Computed values

Within hybrid DFT (HSE06), Os on Mg's site in MgO [Fm-3m] (charge +1, spin 1/2, about D4h symmetry, nucleus: Os with 6 O at 2.07 to 2.14 Å, part of the defect and with the most spin) (remark: transition-metal guests' couplings missed their lab check; much of the isotropic part may be the PAW potential's error; the PAW potential made test molecules' isotropic parts too large; the orbital term is left out, and may be large; the isotropic part lacks core polarization; in a test radical the isotropic part was over 25% off the all-electron value) is found to have a principal ¹⁸⁹Os hyperfine coupling constant (smallest in magnitude) of -252 MHz, an intermediate-magnitude principal value of the ¹⁸⁹Os hyperfine tensor of -252 MHz and a strongest principal component of the osmium-189 hyperfine interaction of -510 MHz.